## YSc(BO$_{3}$)$_{2}$ in R$\bar{3}$
r²SCAN results
modulus of elasticity in shear: 70 GPa
Young modulus: 184 GPa

## Pt$_{2}$FeAl intermetallic in I4/mmm
r²SCAN results
net magnetization: 0.00 Bohr magnetons per atom

## CaSc$_{7}$V$_{7}$O$_{28}$(SO$_{4}$) in I222, (102) face
r²SCAN results
γ$_{surf}$: 1.29 J m⁻²

## Cu2SiTe3 in Cc
r²SCAN+rVV10 results
net magnetization: 0.00 Bohr magnetons per atom

## BiO(AsO4) in C2/c
r²SCAN+rVV10 results
V/N: 14.6 A^3/atom

## Na$_{3}$Ge$_{3}$TaSi$_{2}$O$_{14}$ in P1
derived from HSE06, and from the study of self-trapping (r²SCAN, with the carrier's self-interaction removed) results
calculated bandgap minus the depth of the self-trapped hole (STH) level: 3.10 eV

## 6H-carborundum in P6$_{3}$mc, (11$\bar{2}$0) face
r²SCAN+rVV10 results
γ$_{surf}$: 3.32 J m⁻²
experiment: SiC (phase not stated): mean surface energy 2.8 J/m² (ceramic)

## Cr2SbO6 in P42/mnm, (210) surface
r²SCAN results
γ$_{surf}$: 1.45 J m⁻²